Simulation summary

r²SCAN+rVV10//rev-vdW-DF2 run on atomic Cl adsorbed on Si-terminated Mo3Si(110) precovered with 17.7 F per nm², 1.35 nm² cell (remark: the same calculation in rev-vdW-DF2 missed its lab check on clean surfaces; the surface itself rearranges; the layer rearranges into a higher form than its reference, and a lower one may exist) finished: adsorption energy (negative if bound) = -2.33 eV, change in adsorption energy from the clean surface (positive if weaker) = 1.02 eV
LAK with a full core hole on r²SCAN geometries run on amorphous indium gallium zinc oxide with an atomic ratio of In:Ga:Zn = 1:2:1, O atom (of a hydroxyl; neighbours Zn at 2.06 Å (which has 4 O), In at 2.20 Å (6 O), In at 2.32 Å (6 O); H at 0.983 Å; 0.98 Å from the defect) at interstitial H (charge +1; as a hydroxyl; nearest metals Zn at 2.4 Å, Ga at 2.4 Å, In at 2.6 Å, In at 2.6 Å and In at 2.7 Å) (remark: such values missed their lab check; a learned potential made the glass) finished: shift of the onset of the O K-edge absorption (relative to the same atom without the defect) = 2.32 eV, shift of the centroid of the O K-edge absorption (relative to the same atom without the defect) = 0.97 eV